First-principles data

Formula  System  Functional  Remark  Result
an isolated pair of neutral He and In atoms  lowest electronic state found  scalar-relativistic r²SCAN  -  energy spacing of the two most stable electronic configurations identified at an interatomic distance of 2.4 Å 0.66 eV; energy spacing of the two most stable electronic configurations identified at an interatomic distance of 2.6 Å 0.45 eV; energy spacing of the two most stable electronic configurations identified at an interatomic distance of 2.8 Å 0.30 eV
Fe + Kr system (two neutral atoms in free space)  energetically most favorable electronic state identified  scalar-relativistic r²SCAN  -  energy spacing of the two most stable electronic configurations identified at an interatomic distance of 2 Å 0.16 eV; energy spacing of the two most stable electronic configurations identified at an interatomic distance of 2.2 Å 0.14 eV; energy spacing of the two most stable electronic configurations identified at an interatomic distance of 2.4 Å 0.13 eV; energy spacing of the two most stable electronic configurations identified at an interatomic distance of 2.6 Å 0.13 eV; energy spacing of the two most stable electronic configurations identified at an interatomic distance of 2.8 Å 0.13 eV; energy spacing of the two most stable electronic configurations identified at an interatomic distance of 3 Å 0.13 eV
an isolated pair of neutral La and Lu atoms  lowest electronic state found  scalar-relativistic r²SCAN  -  energy spacing of the two most stable electronic configurations identified at an interatomic distance of 0.6 Å 0.90 eV; energy spacing of the two most stable electronic configurations identified at an interatomic distance of 0.7 Å 0.79 eV; energy spacing of the two most stable electronic configurations identified at an interatomic distance of 0.8 Å 0.51 eV; energy spacing of the two most stable electronic configurations identified at an interatomic distance of 0.9 Å 0.83 eV; energy spacing of the two most stable electronic configurations identified at an interatomic distance of 1 Å 0.82 eV; energy spacing of the two most stable electronic configurations identified at an interatomic distance of 1.1 Å 0.79 eV
I + W system (two neutral atoms in free space)  energetically most favorable electronic state identified  scalar-relativistic r²SCAN  -  energy spacing of the two most stable electronic configurations identified at an interatomic distance of 0.45 Å 0.75 eV; energy spacing of the two most stable electronic configurations identified at an interatomic distance of 0.5 Å 0.85 eV; energy spacing of the two most stable electronic configurations identified at an interatomic distance of 0.7 Å 0.80 eV; energy spacing of the two most stable electronic configurations identified at an interatomic distance of 0.9 Å 0.45 eV; energy spacing of the two most stable electronic configurations identified at an interatomic distance of 1 Å 0.46 eV; energy spacing of the two most stable electronic configurations identified at an interatomic distance of 1.1 Å 0.91 eV
an isolated pair of neutral Co and Sr atoms  lowest electronic state found  scalar-relativistic r²SCAN  -  energy spacing of the two most stable electronic configurations identified at an interatomic distance of 2.2 Å 0.46 eV
W + Re system (two neutral atoms in free space)  energetically most favorable electronic state identified  scalar-relativistic r²SCAN  -  energy spacing of the two most stable electronic configurations identified at an interatomic distance of 0.45 Å 0.59 eV; energy spacing of the two most stable electronic configurations identified at an interatomic distance of 0.5 Å 0.08 eV; energy spacing of the two most stable electronic configurations identified at an interatomic distance of 0.6 Å 0.74 eV; energy spacing of the two most stable electronic configurations identified at an interatomic distance of 0.7 Å 0.48 eV; energy spacing of the two most stable electronic configurations identified at an interatomic distance of 0.8 Å 0.23 eV; energy spacing of the two most stable electronic configurations identified at an interatomic distance of 0.9 Å 0.05 eV
Fe + Pb system (two neutral atoms in free space)  energetically most favorable electronic state identified  scalar-relativistic r²SCAN  -  energy spacing of the two most stable electronic configurations identified at an interatomic distance of 1 Å 0.48 eV; energy spacing of the two most stable electronic configurations identified at an interatomic distance of 1.1 Å 0.56 eV; energy spacing of the two most stable electronic configurations identified at an interatomic distance of 1.2 Å 0.04 eV; energy spacing of the two most stable electronic configurations identified at an interatomic distance of 1.3 Å 0.27 eV; energy spacing of the two most stable electronic configurations identified at an interatomic distance of 1.4 Å 0.10 eV; energy spacing of the two most stable electronic configurations identified at an interatomic distance of 1.5 Å 0.35 eV
Mg + Sc system (two neutral atoms in free space)  energetically most favorable electronic state identified  scalar-relativistic r²SCAN  -  energy spacing of the two most stable electronic configurations identified at an interatomic distance of 2.2 Å 0.52 eV; energy spacing of the two most stable electronic configurations identified at an interatomic distance of 2.4 Å 0.35 eV; energy spacing of the two most stable electronic configurations identified at an interatomic distance of 2.6 Å 0.21 eV; energy spacing of the two most stable electronic configurations identified at an interatomic distance of 2.8 Å 0.12 eV
Be + Na system (two neutral atoms in free space)  energetically most favorable electronic state identified  scalar-relativistic r²SCAN  -  energy spacing of the two most stable electronic configurations identified at an interatomic distance of 1.2 Å 0.69 eV; energy spacing of the two most stable electronic configurations identified at an interatomic distance of 1.3 Å 0.71 eV; energy spacing of the two most stable electronic configurations identified at an interatomic distance of 1.4 Å 0.79 eV; energy spacing of the two most stable electronic configurations identified at an interatomic distance of 1.5 Å 0.72 eV; energy spacing of the two most stable electronic configurations identified at an interatomic distance of 1.6 Å 0.54 eV; energy spacing of the two most stable electronic configurations identified at an interatomic distance of 1.8 Å 0.16 eV
Ne + Ba system (two neutral atoms in free space)  energetically most favorable electronic state identified  scalar-relativistic r²SCAN  the basis may hold a barely bound electron too tightly  energy spacing of the two most stable electronic configurations identified at an interatomic distance of 0.35 Å 0.92 eV
an isolated pair of neutral Hf and Ta atoms  lowest electronic state found  scalar-relativistic r²SCAN  -  energy spacing of the two most stable electronic configurations identified at an interatomic distance of 0.4 Å 0.16 eV; energy spacing of the two most stable electronic configurations identified at an interatomic distance of 0.45 Å 0.67 eV; energy spacing of the two most stable electronic configurations identified at an interatomic distance of 0.5 Å 0.38 eV; energy spacing of the two most stable electronic configurations identified at an interatomic distance of 0.8 Å 0.60 eV; energy spacing of the two most stable electronic configurations identified at an interatomic distance of 1.2 Å 0.66 eV; energy spacing of the two most stable electronic configurations identified at an interatomic distance of 1.3 Å 0.23 eV
C + Br system (two neutral atoms in free space)  energetically most favorable electronic state identified  scalar-relativistic r²SCAN  -  energy spacing of the two most stable electronic configurations identified at an interatomic distance of 0.2 Å 0.81 eV; energy spacing of the two most stable electronic configurations identified at an interatomic distance of 0.25 Å 0.59 eV; energy spacing of the two most stable electronic configurations identified at an interatomic distance of 0.3 Å 0.68 eV; energy spacing of the two most stable electronic configurations identified at an interatomic distance of 0.35 Å 0.49 eV; energy spacing of the two most stable electronic configurations identified at an interatomic distance of 0.4 Å 0.78 eV; energy spacing of the two most stable electronic configurations identified at an interatomic distance of 0.5 Å 0.79 eV
Be + Tl system (two neutral atoms in free space)  energetically most favorable electronic state identified  scalar-relativistic r²SCAN  -  energy spacing of the two most stable electronic configurations identified at an interatomic distance of 2 Å 0.33 eV; energy spacing of the two most stable electronic configurations identified at an interatomic distance of 2.2 Å 0.65 eV; energy spacing of the two most stable electronic configurations identified at an interatomic distance of 2.4 Å 0.37 eV
B + Ta system (two neutral atoms in free space)  energetically most favorable electronic state identified  scalar-relativistic r²SCAN  -  energy spacing of the two most stable electronic configurations identified at an interatomic distance of 1.8 Å 0.03 eV
Ga + Rb system (two neutral atoms in free space)  energetically most favorable electronic state identified  scalar-relativistic r²SCAN  -  energy spacing of the two most stable electronic configurations identified at an interatomic distance of 2.6 Å 0.32 eV; energy spacing of the two most stable electronic configurations identified at an interatomic distance of 2.8 Å 0.04 eV
an isolated pair of neutral Li and Mo atoms  lowest electronic state found  scalar-relativistic r²SCAN  -  energy spacing of the two most stable electronic configurations identified at an interatomic distance of 0.1 Å 0.54 eV; energy spacing of the two most stable electronic configurations identified at an interatomic distance of 0.125 Å 0.62 eV; energy spacing of the two most stable electronic configurations identified at an interatomic distance of 0.15 Å 0.59 eV; energy spacing of the two most stable electronic configurations identified at an interatomic distance of 0.2 Å 0.56 eV; energy spacing of the two most stable electronic configurations identified at an interatomic distance of 0.25 Å 0.82 eV; energy spacing of the two most stable electronic configurations identified at an interatomic distance of 0.45 Å 0.55 eV
Co + Zn system (two neutral atoms in free space)  energetically most favorable electronic state identified  scalar-relativistic r²SCAN  -  energy spacing of the two most stable electronic configurations identified at an interatomic distance of 1.3 Å 0.32 eV; energy spacing of the two most stable electronic configurations identified at an interatomic distance of 1.4 Å 0.06 eV; energy spacing of the two most stable electronic configurations identified at an interatomic distance of 1.5 Å 0.59 eV; energy spacing of the two most stable electronic configurations identified at an interatomic distance of 1.6 Å 0.48 eV; energy spacing of the two most stable electronic configurations identified at an interatomic distance of 1.8 Å 0.32 eV; energy spacing of the two most stable electronic configurations identified at an interatomic distance of 2 Å 0.22 eV
Co + Te system (two neutral atoms in free space)  energetically most favorable electronic state identified  scalar-relativistic r²SCAN  -  energy spacing of the two most stable electronic configurations identified at an interatomic distance of 0.5 Å 0.70 eV; energy spacing of the two most stable electronic configurations identified at an interatomic distance of 0.7 Å 0.53 eV; energy spacing of the two most stable electronic configurations identified at an interatomic distance of 1 Å 0.23 eV; energy spacing of the two most stable electronic configurations identified at an interatomic distance of 1.2 Å 0.13 eV; energy spacing of the two most stable electronic configurations identified at an interatomic distance of 1.3 Å 0.80 eV; energy spacing of the two most stable electronic configurations identified at an interatomic distance of 1.4 Å 0.11 eV
Li + V system (two neutral atoms in free space)  energetically most favorable electronic state identified  scalar-relativistic r²SCAN  -  energy spacing of the two most stable electronic configurations identified at an interatomic distance of 0.07 Å 0.56 eV; energy spacing of the two most stable electronic configurations identified at an interatomic distance of 0.1 Å 0.75 eV; energy spacing of the two most stable electronic configurations identified at an interatomic distance of 0.125 Å 0.23 eV; energy spacing of the two most stable electronic configurations identified at an interatomic distance of 0.15 Å 0.24 eV; energy spacing of the two most stable electronic configurations identified at an interatomic distance of 0.2 Å 0.62 eV; energy spacing of the two most stable electronic configurations identified at an interatomic distance of 0.25 Å 0.31 eV
Ti + Ba system (two neutral atoms in free space)  energetically most favorable electronic state identified  scalar-relativistic r²SCAN  -  energy spacing of the two most stable electronic configurations identified at an interatomic distance of 1.2 Å 0.17 eV; energy spacing of the two most stable electronic configurations identified at an interatomic distance of 1.3 Å 0.33 eV; energy spacing of the two most stable electronic configurations identified at an interatomic distance of 1.4 Å 0.92 eV; energy spacing of the two most stable electronic configurations identified at an interatomic distance of 1.5 Å 0.72 eV; energy spacing of the two most stable electronic configurations identified at an interatomic distance of 1.6 Å 0.56 eV; energy spacing of the two most stable electronic configurations identified at an interatomic distance of 1.8 Å 0.32 eV
V + Y system (two neutral atoms in free space)  energetically most favorable electronic state identified  scalar-relativistic r²SCAN  -  energy spacing of the two most stable electronic configurations identified at an interatomic distance of 0.25 Å 0.38 eV; energy spacing of the two most stable electronic configurations identified at an interatomic distance of 0.3 Å 0.23 eV; energy spacing of the two most stable electronic configurations identified at an interatomic distance of 0.35 Å 0.05 eV; energy spacing of the two most stable electronic configurations identified at an interatomic distance of 0.4 Å 0.65 eV; energy spacing of the two most stable electronic configurations identified at an interatomic distance of 0.45 Å 0.47 eV; energy spacing of the two most stable electronic configurations identified at an interatomic distance of 1 Å 0.13 eV
Tc + Sb system (two neutral atoms in free space)  energetically most favorable electronic state identified  scalar-relativistic r²SCAN  -  energy spacing of the two most stable electronic configurations identified at an interatomic distance of 2.4 Å 0.29 eV
an isolated pair of neutral Y and Hf atoms  lowest electronic state found  scalar-relativistic r²SCAN  -  energy spacing of the two most stable electronic configurations identified at an interatomic distance of 0.35 Å 0.48 eV; energy spacing of the two most stable electronic configurations identified at an interatomic distance of 0.45 Å 0.82 eV; energy spacing of the two most stable electronic configurations identified at an interatomic distance of 0.5 Å 0.97 eV; energy spacing of the two most stable electronic configurations identified at an interatomic distance of 0.6 Å 0.61 eV; energy spacing of the two most stable electronic configurations identified at an interatomic distance of 0.7 Å 0.99 eV; energy spacing of the two most stable electronic configurations identified at an interatomic distance of 0.8 Å 0.72 eV
K + Sr system (two neutral atoms in free space)  energetically most favorable electronic state identified  scalar-relativistic r²SCAN  -  energy spacing of the two most stable electronic configurations identified at an interatomic distance of 1.5 Å 0.09 eV; energy spacing of the two most stable electronic configurations identified at an interatomic distance of 1.6 Å 0.01 eV; energy spacing of the two most stable electronic configurations identified at an interatomic distance of 1.8 Å 0.10 eV; energy spacing of the two most stable electronic configurations identified at an interatomic distance of 2 Å 0.20 eV; energy spacing of the two most stable electronic configurations identified at an interatomic distance of 2.2 Å 0.33 eV; energy spacing of the two most stable electronic configurations identified at an interatomic distance of 2.4 Å 0.38 eV